DFT results

When the La-Ga-Al compound La12Ga5Al (space group Immm) is calculated with r²SCAN, the magnetisation is 0.027 T and the spin polarisation at Fermi level is -4 %.
When spinel V2CuS4 is calculated with r²SCAN, the magnetisation is 0.29 T and the spin polarisation at Fermi level is 99 %.
We ran r²SCAN on the Ni-Rh compound NiRh4 (space group I4/m) and found that its magnetisation is 0.31 T and its spin polarisation at Fermi level is -2 %.
When barium actinium iridium oxide (Ba3AcIr2O9) (space group P6_3/mmc) is calculated with r²SCAN, the magnetisation is 0.048 T and the spin polarisation at Fermi level is -83 %.
When barium lanthanum titanium oxide (Ba3LaTi2O9) (space group P-3m1) is calculated with r²SCAN, the magnetisation is 0.051 T and the spin polarisation at Fermi level is -100 %.
When the Sr-Ca compound Sr2Ca (space group I4/mmm) is calculated with r²SCAN, the magnetisation is 0.041 T and the spin polarisation at Fermi level is -17 %.
We ran r²SCAN on strontium chromium nitride (SrCrN3) (space group P2_1/m) and found that its magnetisation is 0.17 T and its spin polarisation at Fermi level is 98 %.
When potassium strontium ruthenium oxide (KSrRu2O8) (space group C2/m) is calculated with r²SCAN, the magnetisation is 0.17 T and the spin polarisation at Fermi level is 100 %.